DFT results

## a-SiO2 (4.1 OH/nm²), reaction O-H* + HfCp(OMe)3 → O-Hf(C5H5)(OMe)2* + MeOH (HfCp(OMe)3 = (cyclopentadienyl)trimethoxohafnium) at a full inhibitor layer of (dimethylamino)trimethylsilane (bound by SiMe3(NMe2) + H* → SiC3H9* + C2H7N; 2.8 per nm²), less one molecule per cell,, lateral cell area: 1.45 nm²
r2SCAN+rVV10 results
remark: one patch of a glass that a learned potential made; the slab has a lower form
q_Bader of the reacting H atom at the transition state: 0.66 e
q_Bader of the reacting Hf atom at the transition state: 2.55 e